Relaxed structures from a DFT study of these cases:
- an O vacancy with 2 N in place of 2 O beside it near the interface of amorphous Al2O3 on amorphous SiO2
- an O vacancy near the interface of amorphous Al2O3 on amorphous SiO2

They can include metastable forms and reference structures, such as a clean host or a free molecule. Learned potentials proposed many of the starting structures, and made any amorphous part.

A periodic cell (Al52N2O145Si35, charge +2), relaxed in r2SCAN:
234
Lattice="11 0 0 0 11 0 0 0 24.3453" pbc="T T T"
Al 2.346 8.44 0.036
Al 5.37 1.032 0.109
Al 2.449 2.882 0.11
O 2.841 6.35 0.223
Si 7.067 7.434 0.293
O 4.137 8.764 0.343
O 0.963 1.961 0.354
O 4.039 2.148 0.481
Si 8.838 5.173 0.476
Al 5.94 4.829 0.611
O 2.299 10.336 0.569
Al 0.779 0.226 0.744
Al 10.456 2.827 0.871
O 7.591 4.37 1.205
O 5.997 6.557 1.21
Al 9.803 7.766 1.228
O 9.419 1.529 1.262
O 8.047 8.318 1.289
Al 3.764 10.096 1.563
O 5.132 0.206 1.72
O 9.494 6.059 1.711
O 1.782 8.018 1.669
O 2.56 3.64 1.752
Al 2.324 6.355 1.938
O 5.362 4.098 2.086
Al 4.113 2.922 2.162
O 10.83 3.569 2.442
O 0.542 10.865 2.501
Al 8.455 1.295 2.648
O 10.449 8.512 2.623
O 1.125 5.546 2.944
Al 5.372 6.78 2.942
Al 7.401 9.086 2.892
Al 1.189 9.194 2.859
O 7.481 10.838 2.87
Al 7.054 4.116 3.043
O 5.808 8.437 3.04
O 7.016 2.282 3.125
Al 10.246 5.169 3.068
O 2.997 9.883 3.132
Al 1.466 3.702 3.165
O 3.617 6.465 3.205
Al 5.873 0.85 3.284
O 4.319 1.943 3.614
O 8.683 4.443 3.768
Al 0.228 0.846 3.92
O 9.56 1.454 4.04
O 1.487 2.051 3.98
O 6.234 5.569 3.965
O 8.373 8.365 4.167
O 2.759 4.061 4.365
Al 10.159 7.973 4.36
O 10.188 6.228 4.491
O 0.925 8.53 4.494
Al 3.789 10.242 4.648
O 5.471 10.742 4.643
Al 2.995 5.731 4.773
Al 3.052 2.312 4.948
O 0.143 10.88 5.443
Al 9.425 2.367 5.548
Al 9.135 5.143 5.517
O 2.924 0.513 5.561
O 3.532 8.749 5.56
O 10.719 3.554 5.683
Al 6.138 5.878 5.799
O 4.311 5.684 5.91
Al 7.788 8.109 5.853
Al 1.856 8.303 5.914
O 7.884 6.307 5.968
O 1.923 6.548 6.109
O 8.32 3.594 6.152
O 7.867 9.927 6.212
Al 6.39 10.917 6.182
O 6.021 7.671 6.293
O 9.815 8.356 6.284
O 6.447 1.587 6.359
Al 9.616 10.335 6.492
Al 1.528 0.124 6.55
O 3.277 3.013 6.644
O 9.448 1.141 6.811
Al 4.592 8.457 6.947
O 6.009 4.457 7.027
Al 7.004 3.003 7.083
O 10.062 5.613 7.128
O 1.548 9.486 7.217
Al 4.252 4.452 7.263
O 5.394 9.995 7.308
Al 10.754 4.039 7.37
O 1.201 1.405 7.717
Al 1.822 6.043 7.841
Al 10.05 7.243 7.766
O 1.364 4.329 7.989
Al 2.379 2.807 8.234
O 10.067 10.313 8.258
Al 10.463 1.171 8.355
O 3.632 8.404 8.407
O 3.446 5.721 8.479
O 10.047 2.932 8.565
N 0.714 7.266 8.722
O 8.639 7.832 8.76
O 7.181 2.79 8.858
O 4.197 3.367 8.857
Al 2.026 8.931 8.902
Al 5.893 9.792 8.967
O 7.432 10.618 9.122
Al 8.845 9.558 9.318
O 8.427 5.137 9.464
Al 5.785 3.547 9.6
Al 8.829 3.452 9.749
Al 7.436 6.553 9.653
O 6.151 8.208 9.733
O 5.14 0.181 9.806
O 2.254 10.603 9.79
O 5.836 5.297 9.877
O 1.823 2.645 9.956
Al 4.098 5.532 10.117
O 10.876 0.902 10.224
Al 6.822 0.905 10.339
O 8.523 1.677 10.588
Al 0.557 7.067 10.582
O 1.978 8.149 10.709
Al 3.773 10.682 10.702
Al 1.546 1.091 10.754
O 9.239 10.045 10.935
O 5.928 2.514 11.072
O 10.259 4.009 11.081
Si 9.58 0.566 11.202
Al 1.187 3.823 11.216
O 10.1 7.59 11.246
N 3.115 4.345 11.316
O 4.285 6.855 11.337
O 7.51 7.051 11.393
Al 5.866 7.961 11.498
O 4.175 9.246 11.6
Si 3.181 7.995 11.781
O 6.777 0.019 11.862
O 2.973 0.744 11.864
O 1.097 5.747 11.862
O 7.85 3.917 12.023
O 0.988 2.38 12.322
Si 8.906 7.277 12.259
Si 9.361 4.36 12.441
Si 6.495 3.166 12.492
O 9.944 0.873 12.74
Si 3.752 4.037 12.937
O 5.368 4.244 12.965
O 9.277 5.859 12.957
O 2.46 7.619 13.169
O 6.035 8.362 13.154
Si 6.441 0.405 13.374
Si 10.792 2.075 13.428
Si 1.703 6.192 13.404
O 8.654 8.391 13.377
Si 3.413 0.99 13.451
O 6.799 2.007 13.562
O 3.478 2.595 13.6
O 9.946 3.437 13.616
O 4.837 0.314 13.656
O 2.848 5.096 13.773
Si 7.245 8.785 14.112
O 2.339 0.253 14.379
O 7.203 10.404 14.385
O 0.582 6.301 14.522
O 0.253 1.652 14.886
O 7.186 7.959 15.474
Si 1.272 0.595 15.565
Si 0.014 6.47 16.061
O 0.499 10.301 16.079
O 10.503 7.981 16.318
O 9.764 5.483 16.352
O 2.045 1.295 16.763
O 1.23 6.114 17.043
Si 6.909 7.91 17.053
Si 10.798 9.327 17.169
O 5.453 7.267 17.307
O 8.212 1.219 17.584
O 7.05 9.461 17.573
O 1.665 3.645 17.715
Si 8.894 5.54 17.739
O 7.873 6.782 17.688
O 9.504 10 17.835
O 8.239 4.042 17.912
O 3.144 8.134 17.877
Si 1.939 2.126 18.132
Si 8.056 10.643 18.122
Si 1.915 5.172 18.159
O 3.492 5.551 18.153
Si 4.226 6.999 18.288
O 0.734 8.993 18.43
Si 8.066 2.555 18.56
O 3.347 1.982 18.917
O 9.874 6.006 18.942
Si 2.247 8.945 18.938
O 0.803 1.488 19.129
O 2.834 10.428 19.054
O 6.577 2.325 19.196
O 1.245 5.339 19.633
O 7.51 10.893 19.65
O 9.131 2.458 19.803
Si 3.43 0.672 19.875
O 4.659 7.167 19.855
O 4.954 0.361 20.191
Si 6.422 1.008 20.153
Si 10.785 5.726 20.247
O 2.337 8.174 20.357
Si 0.842 1.226 20.75
O 2.409 0.946 21.137
O 9.905 4.652 21.068
Si 3.636 7.518 21.069
Si 9.723 3.081 21.186
O 10.88 0.048 21.287
O 0.026 6.837 21.365
O 0.228 2.531 21.474
O 6.632 1.507 21.652
O 3.299 6.224 21.958
O 4.309 8.632 22.032
O 9.847 8.912 22.144
O 8.757 2.731 22.436
Si 10.009 10.463 22.539
Si 10.983 7.84 22.612
O 8.558 0.143 22.715
Si 7.737 1.528 22.814
O 1.466 8.39 22.926
O 2.44 4.076 23.253
Si 3.382 5.371 23.322
Si 5.032 9.18 23.335
O 5.132 10.753 23.343
O 6.433 8.386 23.545
O 4.915 4.918 23.616
O 7.948 6.244 23.936
O 10.721 10.497 23.976
O 10.452 7.325 24.057
O 6.903 1.778 24.177
O 9.936 4.193 24.265

A periodic cell (Al52N2O145Si35, charge +3, net moment 1 μB), relaxed in r2SCAN:
234
Lattice="11 0 0 0 11 0 0 0 24.3453" pbc="T T T"
Al 5.364 1.033 0.148
Al 2.445 8.378 0.057
Al 2.524 2.947 0.168
O 2.912 6.365 0.228
Si 7.121 7.425 0.242
O 1.078 1.974 0.373
Si 8.902 5.162 0.41
O 4.238 8.714 0.382
O 4.098 2.203 0.541
Al 6.018 4.836 0.606
O 2.41 10.283 0.578
Al 0.928 0.227 0.717
Al 10.548 2.834 0.825
O 9.452 1.573 1.158
O 7.67 4.36 1.169
O 6.083 6.561 1.207
Al 9.835 7.795 1.213
O 8.084 8.331 1.235
O 9.575 6.062 1.627
Al 3.861 10.029 1.608
O 1.883 7.999 1.707
O 5.147 0.23 1.758
O 2.661 3.757 1.8
Al 2.416 6.323 1.964
O 5.459 4.154 2.122
Al 4.193 2.99 2.206
O 10.943 3.571 2.389
Al 8.515 1.286 2.543
O 0.641 10.896 2.465
O 10.517 8.574 2.568
Al 7.399 9.124 2.801
Al 1.27 9.221 2.843
O 7.505 10.864 2.775
Al 5.458 6.801 2.945
Al 7.146 4.128 3.014
Al 10.342 5.18 2.978
O 1.192 5.563 2.975
O 5.791 8.498 2.965
O 7.114 2.297 3.126
Al 1.536 3.725 3.224
O 3.712 6.455 3.236
O 3.064 9.923 3.17
Al 5.944 0.896 3.267
O 4.438 2.042 3.668
O 8.788 4.399 3.699
Al 0.355 0.909 3.869
O 9.634 1.386 3.926
O 1.682 2.039 3.912
O 6.394 5.638 3.999
O 8.373 8.4 4.056
O 10.155 6.311 4.315
Al 10.192 8.044 4.289
O 2.783 4.118 4.486
O 0.973 8.579 4.482
Al 3.87 10.343 4.659
O 5.557 10.875 4.688
Al 3.071 5.798 4.829
Al 3.173 2.384 5.012
Al 9.42 2.444 5.327
Al 9.153 5.224 5.336
O 10.89 3.391 5.381
O 0.287 10.933 5.408
O 3.033 0.588 5.624
O 3.555 8.849 5.578
Al 6.247 5.965 5.812
Al 7.886 8.288 5.763
Al 1.871 8.39 5.929
O 4.398 5.799 5.962
O 8.389 3.696 6.06
O 8.082 6.45 6.124
O 1.984 6.654 6.143
O 6.133 7.761 6.096
O 9.825 8.435 6.126
O 7.961 10.106 6.088
Al 6.48 0.082 6.236
Al 9.7 10.491 6.306
Al 1.61 0.192 6.558
O 9.509 1.293 6.656
O 6.528 1.708 6.682
O 10.336 5.51 6.73
O 3.46 3.042 6.76
Al 4.744 8.536 6.811
Al 10.963 3.94 7.016
O 6.115 4.627 7.085
Al 7.154 3.197 7.175
Al 4.334 4.573 7.343
O 1.702 9.552 7.345
O 5.603 9.994 7.253
Al 9.647 6.916 7.503
O 1.252 1.496 7.672
O 1.445 4.324 7.835
Al 1.714 6.064 7.819
O 10.101 10.505 8.062
Al 10.498 1.317 8.255
Al 2.414 2.851 8.254
O 10.146 3.092 8.37
O 8.587 8.092 8.423
O 3.345 5.831 8.507
O 4.018 8.668 8.466
N 0.282 7.16 8.577
O 8.76 5.692 8.843
O 7.481 3.29 8.974
O 4.368 3.668 9.037
Al 2.53 9.434 8.96
Al 5.696 9.536 8.98
Al 8.873 9.703 8.984
O 7.316 10.319 9.304
Al 9.082 4.046 9.389
Al 7.707 6.956 9.467
O 5.083 0.028 9.73
O 6.194 7.89 9.686
Al 5.973 3.635 9.837
O 2.51 10.898 9.914
O 1.836 2.746 9.96
O 10.911 0.935 10.113
Al 3.938 5.28 10.122
Al 0.069 8.078 10.253
O 1.829 8.384 10.323
O 5.739 5.294 10.434
Al 6.691 0.542 10.519
O 9.909 9.591 10.486
Al 1.649 1.187 10.801
O 8.405 0.857 10.916
O 10.002 4.02 10.93
O 5.994 2.303 11.03
Si 9.825 0.17 11.098
O 3.959 6.853 11.079
Al 4.086 10.799 11.143
O 7.789 6.747 11.208
Al 5.853 7.004 11.289
Al 1.209 3.756 11.386
N 3.079 4.272 11.533
O 10.346 7.175 11.464
Si 2.893 7.98 11.597
O 3.707 9.289 11.861
O 3.131 0.985 12.048
O 7.664 3.849 12.032
O 5.832 10.881 11.972
O 0.899 2.187 12.247
Si 9.009 6.959 12.305
Si 9.224 4.138 12.392
Si 6.462 2.91 12.524
O 0.828 5.004 12.521
O 10.31 0.287 12.63
O 1.964 7.415 12.76
O 5.987 7.783 12.841
O 5.29 3.856 13.119
O 9.184 5.568 13.117
Si 3.672 4.026 13.187
Si 10.721 1.723 13.323
O 9.669 2.928 13.334
O 8.563 8.166 13.266
Si 6.115 0.239 13.532
O 6.882 1.69 13.49
Si 1.592 6.014 13.513
Si 3.258 1.111 13.699
O 3.047 5.325 13.921
Si 7.054 8.403 13.877
O 3.117 2.706 13.955
O 4.673 0.527 14.194
O 6.922 10.02 14.162
O 2.14 0.21 14.407
O 0.637 6.373 14.736
O 0.018 1.49 14.868
O 6.983 7.706 15.315
Si 1.093 0.532 15.611
Si 10.977 6.482 16.2
O 0.417 10.223 16.202
O 9.796 5.394 16.436
O 10.32 7.942 16.457
O 1.849 1.336 16.754
Si 6.858 7.833 16.913
O 1.163 6.253 17.256
O 5.395 7.281 17.298
Si 10.705 9.268 17.295
O 7.094 9.406 17.347
O 8.138 1.179 17.598
O 1.739 3.736 17.647
O 7.807 6.716 17.59
Si 8.836 5.49 17.75
O 8.166 4 17.94
O 3.167 8.269 17.945
O 9.47 10 18.006
Si 1.899 2.211 18.09
Si 7.979 10.584 18.088
Si 1.885 5.222 18.249
O 3.441 5.659 18.307
Si 4.213 7.089 18.34
O 0.667 8.89 18.525
Si 7.997 2.512 18.578
O 3.322 1.966 18.825
O 9.754 6.011 18.99
Si 2.181 8.958 19.016
O 0.757 1.716 19.162
O 6.521 2.269 19.242
O 2.607 10.487 19.202
O 7.332 10.767 19.581
O 1.137 5.217 19.698
O 9.061 2.442 19.831
Si 3.342 0.74 19.885
O 4.719 7.278 19.883
O 4.842 0.35 20.213
Si 6.338 0.925 20.154
Si 10.701 5.72 20.266
O 2.334 8.127 20.397
Si 0.817 1.389 20.758
O 9.775 4.691 21.102
Si 3.674 7.538 21.096
O 10.908 0.142 21.248
O 2.385 1.171 21.153
Si 9.593 3.12 21.209
O 0.003 6.841 21.36
O 0.094 2.588 21.57
O 6.615 1.354 21.667
O 3.386 6.213 21.954
O 4.282 8.665 22.081
O 9.964 8.997 22.078
O 8.589 2.808 22.432
Si 10.098 10.543 22.531
Si 0.039 7.871 22.579
O 8.647 0.199 22.744
Si 7.708 1.508 22.83
O 1.534 8.326 22.954
O 2.485 4.099 23.274
Si 3.448 5.377 23.325
Si 5.075 9.173 23.357
O 5.154 10.745 23.394
O 6.48 8.369 23.488
O 4.971 4.907 23.632
O 7.989 6.227 23.884
O 10.858 10.551 23.93
O 10.425 7.414 24.003
O 6.9 1.756 24.202
O 10.011 4.189 24.203

A periodic cell (Al52N2O145Si35, charge +4), relaxed in r2SCAN:
234
Lattice="11 0 0 0 11 0 0 0 24.3453" pbc="T T T"
Al 2.39 8.402 0.015
Al 5.362 1 0.122
Al 2.494 2.898 0.101
O 2.854 6.349 0.182
Si 7.083 7.408 0.226
O 4.188 8.7 0.313
O 1.025 1.953 0.363
Si 8.864 5.156 0.437
O 4.077 2.165 0.488
Al 5.975 4.81 0.599
O 2.39 10.287 0.561
Al 0.899 0.205 0.718
Al 10.504 2.812 0.839
O 9.406 1.557 1.215
O 7.631 4.346 1.182
O 6.045 6.536 1.185
Al 9.787 7.789 1.206
O 8.034 8.325 1.219
O 1.788 7.989 1.643
Al 3.848 9.984 1.593
O 5.141 0.181 1.72
O 2.606 3.691 1.735
O 9.519 6.063 1.661
Al 2.356 6.331 1.907
O 5.408 4.129 2.112
Al 4.151 2.951 2.158
O 10.869 3.575 2.401
O 0.593 10.86 2.462
Al 8.463 1.271 2.611
O 10.425 8.551 2.596
Al 7.339 9.073 2.818
Al 1.207 9.173 2.835
O 7.489 10.821 2.844
O 1.144 5.544 2.926
Al 5.404 6.779 2.909
O 5.705 8.483 2.902
Al 7.099 4.108 3.022
Al 10.291 5.191 3.006
O 7.045 2.273 3.127
Al 1.502 3.702 3.148
O 3.004 9.841 3.13
O 3.654 6.433 3.174
Al 5.878 0.844 3.268
O 4.347 1.958 3.596
O 8.741 4.429 3.729
Al 0.277 0.831 3.886
O 9.601 1.437 3.979
O 1.517 2.056 3.954
O 6.343 5.624 3.983
O 8.235 8.197 4.047
Al 10.12 8 4.314
O 2.778 4.063 4.366
O 10.196 6.237 4.45
O 0.933 8.49 4.448
Al 3.785 10.206 4.643
O 5.456 10.745 4.622
Al 3.025 5.738 4.753
Al 3.086 2.291 4.923
Al 9.27 5.061 5.438
O 0.197 10.891 5.414
Al 9.414 2.358 5.468
O 2.94 0.492 5.553
O 10.692 3.593 5.611
O 3.502 8.696 5.551
Al 6.181 5.883 5.794
Al 7.866 8.22 5.796
O 4.345 5.713 5.891
Al 1.795 8.262 5.901
O 9.729 8.527 6.017
O 8.319 3.602 6.095
O 1.933 6.511 6.1
O 7.83 10.026 6.1
O 8.055 6.272 6.236
O 6.108 7.659 6.226
Al 6.349 10.959 6.171
O 6.377 1.626 6.396
Al 9.611 10.337 6.388
Al 1.549 0.09 6.545
O 3.323 2.983 6.608
O 9.473 1.166 6.74
Al 4.628 8.421 6.862
O 6.033 4.498 7.013
Al 7.013 3.032 7.055
Al 4.269 4.443 7.229
O 10.299 5.559 7.199
O 1.582 9.443 7.239
O 5.386 9.966 7.239
Al 10.86 3.913 7.336
O 1.202 1.384 7.703
Al 1.826 5.944 7.796
Al 8.923 6.328 7.867
O 1.448 4.225 7.962
Al 2.453 2.725 8.228
O 9.975 10.309 8.178
Al 10.428 1.129 8.322
O 10.025 2.921 8.544
O 3.486 5.717 8.45
O 3.816 8.55 8.479
O 8.342 7.775 8.687
O 7.222 2.923 8.825
O 4.196 3.317 8.811
N 1.073 7.196 8.92
Al 2.116 8.949 8.916
Al 5.654 9.635 8.952
O 7.269 10.434 9.106
O 8.353 5.292 9.216
Al 8.757 9.476 9.18
Al 5.748 3.468 9.588
Al 8.774 3.471 9.698
O 5.053 0.073 9.844
Al 7.138 6.571 9.78
O 2.248 10.565 9.835
O 5.784 5.225 9.929
O 6.017 8.106 9.864
O 1.848 2.595 9.959
Al 4.045 5.521 10.133
O 10.86 0.852 10.169
Al 6.765 0.681 10.355
O 8.453 1.522 10.5
Al 0.555 7.048 10.714
Al 1.512 1.054 10.775
O 9.222 9.927 10.804
Al 3.729 10.617 10.812
O 1.931 8.189 10.863
O 5.896 2.373 11
O 10.204 4.045 10.988
Si 9.549 0.446 11.104
Al 1.153 3.79 11.193
O 9.979 7.431 11.164
N 3.06 4.304 11.302
O 4.208 6.798 11.42
O 7.397 6.966 11.495
Al 5.791 7.989 11.649
O 4.154 9.19 11.741
O 7.82 3.865 11.774
O 2.912 0.686 11.936
O 1.062 5.711 11.941
Si 3.139 7.946 11.915
O 6.72 10.845 11.893
O 0.903 2.339 12.264
Si 8.841 7.199 12.268
Si 6.493 3.077 12.374
Si 9.301 4.304 12.371
O 9.923 0.736 12.651
Si 3.74 3.987 12.921
O 5.365 4.143 12.868
O 9.194 5.77 12.968
O 2.417 7.571 13.296
O 6.023 8.315 13.308
Si 6.452 0.353 13.388
O 6.879 1.955 13.45
Si 10.707 1.969 13.356
O 8.659 8.355 13.355
Si 3.398 0.961 13.509
O 9.802 3.3 13.505
Si 1.683 6.123 13.484
O 3.429 2.569 13.605
O 4.851 0.337 13.697
O 2.874 5.057 13.779
Si 7.295 8.767 14.172
O 7.239 10.392 14.417
O 2.352 0.226 14.463
O 0.537 6.197 14.576
O 0.195 1.584 14.813
O 7.344 7.967 15.548
Si 1.211 0.576 15.573
Si 10.961 6.449 16.1
O 0.443 10.275 16.075
O 10.441 7.963 16.321
O 9.71 5.467 16.399
O 1.911 1.306 16.793
O 1.186 6.159 17.091
Si 6.922 7.914 17.093
O 5.434 7.308 17.242
Si 10.759 9.304 17.172
O 8.184 1.212 17.642
O 7.024 9.46 17.632
O 1.709 3.688 17.686
Si 8.852 5.527 17.789
O 7.813 6.759 17.787
O 3.16 8.215 17.874
O 9.483 9.989 17.869
O 8.2 4.032 17.972
Si 1.919 2.171 18.139
O 3.482 5.62 18.143
Si 1.917 5.206 18.165
Si 8.041 10.631 18.173
Si 4.232 7.055 18.262
O 0.71 8.956 18.421
Si 8.04 2.548 18.613
O 3.344 1.968 18.883
O 9.857 5.995 18.968
Si 2.214 8.953 18.952
O 2.727 10.452 19.149
O 0.784 1.635 19.194
O 6.558 2.309 19.265
O 1.25 5.33 19.647
O 7.501 10.877 19.707
O 4.694 7.217 19.82
Si 3.403 0.703 19.897
O 9.104 2.462 19.858
O 4.922 0.343 20.205
Si 6.394 0.973 20.197
Si 10.798 5.734 20.252
O 2.329 8.116 20.334
Si 0.844 1.288 20.789
Si 3.664 7.516 21.042
O 9.935 4.662 21.091
O 2.418 1.057 21.169
Si 9.677 3.107 21.237
O 10.935 0.035 21.251
O 0.018 6.865 21.351
O 0.135 2.491 21.613
O 6.597 1.474 21.703
O 3.36 6.213 21.928
O 4.282 8.661 22.001
O 9.858 8.955 22.142
O 8.624 2.847 22.442
Si 10.063 10.507 22.525
Si 10.989 7.867 22.593
O 8.642 0.242 22.709
Si 7.723 1.557 22.849
O 1.478 8.402 22.911
O 2.462 4.072 23.224
Si 3.415 5.361 23.293
Si 5.053 9.152 23.302
O 5.181 10.723 23.343
O 6.442 8.324 23.451
O 4.935 4.892 23.617
O 7.977 6.214 23.888
O 10.451 7.362 24.034
O 10.795 10.533 23.95
O 6.904 1.757 24.221
O 9.976 4.178 24.23

A periodic cell (Al52N2O145Si35, charge +4), relaxed in r2SCAN:
234
Lattice="11 0 0 0 11 0 0 0 24.3453" pbc="T T T"
Al 2.445 8.403 0.032
Al 5.409 1.02 0.131
Al 2.543 2.908 0.131
O 2.91 6.372 0.184
Si 7.167 7.432 0.254
O 1.081 1.961 0.386
Si 8.94 5.168 0.424
O 4.24 8.737 0.366
O 4.113 2.16 0.514
Al 6.044 4.825 0.593
O 2.401 10.301 0.598
Al 0.907 0.226 0.778
Al 10.567 2.829 0.856
O 7.705 4.371 1.18
O 6.111 6.557 1.187
Al 9.893 7.79 1.211
O 9.5 1.561 1.254
O 8.137 8.322 1.261
O 9.618 6.061 1.643
Al 3.873 10.05 1.598
O 5.204 0.208 1.742
O 1.903 8.004 1.687
O 2.686 3.727 1.758
Al 2.442 6.33 1.915
O 5.491 4.118 2.099
Al 4.222 2.959 2.169
O 10.956 3.584 2.417
O 0.648 10.873 2.533
Al 8.565 1.283 2.647
O 10.564 8.527 2.598
Al 7.476 9.106 2.85
O 7.556 10.853 2.836
Al 5.499 6.797 2.914
Al 1.307 9.203 2.857
Al 7.183 4.124 3.011
Al 10.38 5.199 2.998
O 1.242 5.561 2.963
O 5.874 8.475 2.999
O 7.148 2.295 3.158
Al 1.581 3.705 3.175
O 3.749 6.454 3.165
O 3.108 9.901 3.176
Al 5.98 0.873 3.273
O 4.452 1.992 3.628
O 8.825 4.442 3.735
O 1.689 2.021 3.891
Al 0.383 0.865 3.961
O 9.671 1.383 4.043
O 6.436 5.632 3.953
O 8.457 8.41 4.131
Al 10.25 8.041 4.341
O 2.827 4.089 4.422
O 10.239 6.295 4.381
O 1.006 8.616 4.521
Al 3.1 5.778 4.73
Al 3.901 10.319 4.678
O 5.589 10.854 4.709
Al 3.189 2.346 4.951
Al 9.196 5.224 5.391
Al 9.531 2.355 5.504
O 3.029 0.562 5.633
O 0.025 3.249 5.582
O 3.608 8.832 5.614
O 0.295 10.954 5.553
O 4.454 5.768 5.831
Al 6.293 5.978 5.759
Al 7.955 8.251 5.839
Al 1.927 8.352 5.944
O 8.519 3.666 6.126
O 8.087 6.411 6.098
O 2.029 6.595 6.067
Al 6.551 0.038 6.239
O 6.177 7.755 6.15
O 8.047 10.072 6.167
O 9.905 8.374 6.256
Al 9.763 10.426 6.541
O 6.608 1.681 6.624
O 3.532 3.009 6.65
Al 1.664 0.171 6.662
O 10.413 5.497 6.793
O 9.553 1.259 6.876
Al 4.794 8.545 6.865
O 6.154 4.596 7.01
Al 7.19 3.178 7.12
Al 0.035 3.923 7.161
Al 4.386 4.563 7.181
O 5.676 9.991 7.304
O 1.713 9.491 7.359
Al 1.818 5.967 7.736
Al 9.866 6.961 7.672
O 1.378 1.455 7.881
O 1.576 4.214 7.933
Al 2.66 2.799 8.23
O 10.196 10.504 8.315
Al 10.555 1.322 8.418
O 3.479 5.822 8.353
O 4.031 8.673 8.495
O 10.235 3.134 8.569
O 8.778 8.143 8.602
N 0.494 6.835 8.674
O 7.463 3.278 8.93
O 4.333 3.587 8.897
O 8.754 5.697 8.872
Al 2.468 9.274 8.986
Al 5.745 9.58 9.035
Al 9.003 4.056 9.412
Al 9.008 9.718 9.363
Al 7.757 7.013 9.481
O 7.366 10.326 9.482
O 5.103 0.146 9.669
Al 5.927 3.615 9.711
O 6.197 7.878 9.662
O 2.489 10.8 9.862
Al 3.859 5.197 9.977
O 2.337 2.654 10.166
O 10.928 1.205 10.341
O 5.638 5.231 10.32
O 1.865 8.218 10.414
Al 6.69 0.651 10.529
Al 0.436 7.132 10.461
Al 1.66 1.067 10.742
O 9.651 10.031 10.936
O 8.305 1.324 10.973
O 5.916 2.378 10.971
N 2.555 3.905 11.035
Al 4.065 10.827 11.037
O 9.783 4.13 11.105
O 3.875 6.631 11.133
O 7.64 6.648 11.217
Al 5.787 6.929 11.232
O 9.983 7.55 11.196
Si 9.673 0.56 11.334
Al 0.641 4.109 11.449
O 3.983 9.184 11.506
Si 3.032 7.955 11.585
O 0.853 5.863 11.795
O 5.711 0.037 11.96
O 2.85 0.737 12.082
Si 8.843 7.152 12.224
O 7.354 4.053 12.275
Si 6.166 2.991 12.492
O 0.681 2.834 12.609
Si 8.898 4.32 12.576
O 4.846 3.898 12.754
O 5.859 7.748 12.799
O 10.143 0.799 12.856
Si 3.246 3.761 12.85
O 2.247 7.683 12.97
O 9.188 5.806 13.077
O 8.38 8.331 13.183
Si 1.521 6.283 13.312
O 2.582 5.075 13.483
Si 5.884 0.288 13.551
O 6.457 1.836 13.58
Si 10.559 2.168 13.613
Si 3.006 0.927 13.73
O 9.376 3.259 13.657
Si 6.88 8.461 13.83
O 2.991 2.537 13.856
O 6.727 10.076 14.135
O 4.401 0.302 14.194
O 1.803 0.186 14.454
O 0.488 6.4 14.5
O 10.967 1.851 15.118
O 6.893 7.744 15.256
Si 0.891 0.659 15.726
Si 10.961 6.5 16.061
O 9.787 5.418 16.332
O 0.061 10.43 16.278
O 10.384 7.976 16.376
O 1.856 1.267 16.836
Si 6.831 7.838 16.861
O 1.227 6.192 16.993
O 5.384 7.28 17.273
Si 10.639 9.271 17.321
O 7.067 9.406 17.309
O 7.792 6.69 17.471
O 8.221 1.111 17.629
O 1.715 3.716 17.634
Si 8.841 5.487 17.669
O 8.236 3.967 17.884
O 3.19 8.301 17.951
Si 1.896 2.211 18.137
Si 1.878 5.241 18.124
Si 7.962 10.527 18.128
O 3.432 5.67 18.21
O 9.389 9.796 18.176
Si 4.21 7.089 18.321
O 0.719 8.915 18.45
Si 8.05 2.485 18.557
O 3.325 2.001 18.865
O 9.745 6.067 18.892
Si 2.205 8.995 19.022
O 0.763 1.73 19.221
O 6.557 2.257 19.19
O 2.613 10.519 19.255
O 1.13 5.361 19.563
O 7.278 10.739 19.592
O 9.081 2.442 19.834
Si 3.343 0.781 19.935
O 4.714 7.239 19.863
Si 6.34 0.946 20.146
Si 10.694 5.799 20.18
O 4.843 0.392 20.253
O 2.353 8.143 20.393
Si 0.826 1.412 20.824
O 9.808 4.731 21.002
Si 3.686 7.523 21.087
O 2.404 1.222 21.206
Si 9.611 3.17 21.191
O 10.983 0.134 21.33
O 10.978 6.905 21.299
O 6.645 1.412 21.642
O 0.085 2.619 21.605
O 3.376 6.194 21.928
O 4.32 8.63 22.078
O 9.917 9.015 22.141
O 8.569 2.916 22.402
Si 0.019 7.888 22.565
Si 10.107 10.555 22.576
O 8.695 0.304 22.745
Si 7.729 1.589 22.811
O 1.519 8.377 22.926
O 2.507 4.077 23.253
Si 3.459 5.364 23.304
Si 5.108 9.168 23.35
O 5.202 10.741 23.363
O 6.518 8.379 23.509
O 4.984 4.909 23.626
O 8.042 6.238 23.893
O 10.494 7.37 24.008
O 10.813 10.525 24.017
O 6.914 1.812 24.182
O 10.035 4.172 24.219
